Computed values

(010) Fe2Pt3 surface (Fdd2, orthorhombic), t_film = 12.9 Å by PBEsol (remark: doubtful: the cells may differ in a second way, such as a distortion that only some of them made, so their differences needn't come from the stated change) => mean density of states in a window of roughly ±0.2 eV centred on E_F 0.898 states/eV per atom, spin polarization near E_F -52.21 %, maximum atom-resolved spin moment 3.179 μ_B
(100) Ag8Ga surface (I4/mmm, tetragonal), t_film = 8.5 Å by PBEsol => mean density of states in a window of roughly ±0.2 eV centred on E_F 0.326 states/eV per atom
(311) L12 MnPt3 surface, t_film = 3.5 Å by HSE06 => mean density of states in a window of roughly ±0.2 eV centred on E_F 0.321 states/eV per atom, spin polarization near E_F 58.45 %, maximum atom-resolved spin moment 4.477 μ_B
V2MoGe6 (C222), (001) surface, 19.7 Å film by HSE06 => mean density of states in a window of roughly ±0.2 eV centred on E_F 0.193 states/eV per atom, spin polarization near E_F -61.06 %, maximum atom-resolved spin moment 2.404 μ_B
(110) Ge2C surface (I41/amd, tetragonal), t_film = 3.7 Å by HISS => mean density of states in a window of roughly ±0.2 eV centred on E_F 0.294 states/eV per atom
(101) Sc5Zn4Al surface (P4/mmm, tetragonal), t_film = 13.0 Å by HSE06 => mean density of states in a window of roughly ±0.2 eV centred on E_F 0.593 states/eV per atom
TiNb2CN2 (I4/mmm, tetragonal) by EV93 => mean density of states in a window of roughly ±0.2 eV centred on E_F 0.354 states/eV per atom
WCoGe (P-62m) by PBEsol => mean density of states in a window of roughly ±0.2 eV centred on E_F 1.135 states/eV per atom, spin polarization near E_F -19.98 %, maximum atom-resolved spin moment 0.554 μ_B